Simulation summary

Task: estimate the PBE result for FeRu2V [Fm-3m].
Answer: volume 13 Å³ per atom

Task: estimate the HSE06 result for CaSO4 [P42nm].
Answer: calculated band gap 6.3 eV

Task: estimate the r²SCAN result for As2Ba2Ca2O [I4/mmm].
Answer: energy of formation -2.0 eV per atom

Task: estimate the r²SCAN result for LuBi2O4Br [P4/mmm].
Answer: density 8.94 g/cm³, energy above competing phases -49 meV/atom and cohesive energy 4.85 eV/atom

Q: What does r²SCAN give for B3Mn [P-6m2]?
A: The largest atomic moment is 0.73 μB, the magnetisation is 0.00 T, the size of the spin polarisation at Fermi level is 0.0 % and the lead of parallel spins over the best other order is -11 meV per magnetic atom.

Task: estimate the r²SCAN result for OTh [Fm-3m].
Answer: shear modulus 83 GPa and Young's modulus 215 GPa

Task: estimate the r²SCAN result for Y2Th5O13 [P1].
Answer: volume 15 Å³ per atom

Task: estimate the r2SCAN+U result for FeO2Rb [Pna21].
Answer: energy above competing phases 7 meV/atom

Q: What does HSEsol give for Cs2Ag2ZrSe4 [C222]?
A: The net moment is 0.0 μB per atom.

Q: What does r2SCAN+rVV10 give for AgCd2S4Tl [P-42c]?
A: The volume is 25 Å³ per atom.

Q: What does PBE give for KTaSe3 [P63mc]?
A: The energy of formation is -0.9 eV per atom.

Task: estimate the HSE06 result for LuNO4 [Aem2].
Answer: calculated least direct gap 4.65 eV